{"compound": "tetragonal Na2CsSbS4", "space_group": "I-42m", "method": "GGA-PBEsol", "bulk modulus [GPa]": 21}
{"compound": "monoclinic SnMgPb2Te4", "space_group": "P2/m", "method": "PET-OMAD-S (machine-learned potential)", "bulk modulus [GPa]": 44}
{"compound": "hexagonal ZnIrNb", "space_group": "P-6m2", "method": "vdW-DF3-opt1", "average DOS within approximately ±0.2 eV of the Fermi level [states/eV per atom]": 0.672, "mean Fermi velocity ⟨vF⟩ [10⁵ m/s]": 4.467}
{"compound": "MgSO4", "space_group": "Pmn21", "method": "HSE", "remark": "doubtful: it includes the strain energy of another functional's geometry", "relative total energy (Cmcm phase taken as zero) [meV per atom]": 32.88}
{"compound": "monoclinic AlPt2Pd2", "space_group": "C2/m", "method": "HSE", "average DOS within approximately ±0.2 eV of the Fermi level [states/eV per atom]": 0.510, "modulus of rigidity (Hill average) [GPa]": 39.81, "Hill-averaged Young's modulus [GPa]": 112.3, "ν_VRH": 0.411, "polycrystalline longitudinal sound velocity [km s⁻¹]": 4.304, "transverse sound velocity vt of the polycrystalline aggregate [km s⁻¹]": 1.673}
{"compound": "rhombohedral GaLaCO", "space_group": "R-3m", "method": "GGA-PBEsol", "C13 [GPa]": 95.26, "C33 [GPa]": 206.8, "C44 [GPa]": 78.58, "ν_VRH": 0.274, "polycrystalline longitudinal sound velocity [km s⁻¹]": 5.956, "transverse sound velocity vt of the polycrystalline aggregate [km s⁻¹]": 3.325}
{"compound": "CdZn4SeTe4", "space_group": "R3m", "method": "r²SCAN", "lowest Γ-point phonon frequency excluding acoustic modes (imaginary reported as negative) [cm-1]": 26.27, "average κL at 300 K [W/(m K)]": 4.628, "κL perpendicular to c at 300 K [W/(m K)]": 5.163, "orientation-averaged phonon thermal conductivity at 300 K for isotopically pure material [W/(m K)]": 4.739}
{"compound": "cubic PtBa3N", "space_group": "Pm-3m", "method": "PET-OMAD-S (machine-learned potential)", "remark": "without LO-TO splitting", "ω_max(Γ) [cm-1]": 127}
{"compound": "SrCaSn3O8", "space_group": "Cm", "method": "B3LYP", "transverse sound velocity vt of the polycrystalline aggregate [km s⁻¹]": 3.006, "Debye temperature from elastic constants [K]": 407.9}
{"compound": "rhombohedral ordered Mg0.6Hg0.4Se", "space_group": "R3m", "system": "at the lattice parameters of Cd3Hg2Se5", "method": "HLE17", "calculated Eg (direct) [eV]": 1.052}
{"compound": "SnSe2O6", "space_group": "P21/c", "system": "-2.4% biaxial strain in the (100) plane", "method": "r²SCAN", "remark": "without LO-TO splitting", "ω_max(Γ) [cm-1]": 897}
{"compound": "TiIrRhAl", "space_group": "I-4m2", "method": "r²SCAN", "average DOS within approximately ±0.2 eV of the Fermi level [states/eV per atom]": 0.253, "mean Fermi velocity ⟨vF⟩ [10⁵ m/s]": 6.501}